crystal; system; functional; remark; segregation energy from a substitutional site in bulk Ru (negative if bound) [eV]
molybdenum at the (10-13)[1-210] symmetric tilt grain boundary in hcp ruthenium; Ru-site substitution at the loosest site, GB area per solute 0.67 nm²; DFT (r2SCAN); this method missed its lab check; -0.27